Calculated properties

According to r2SCAN+rVV10, C<sub>15</sub>H<sub>18</sub>N<sub>2</sub>O [P1, no. 1] has an energy separation ΔE to the next valence band of 0.11 eV.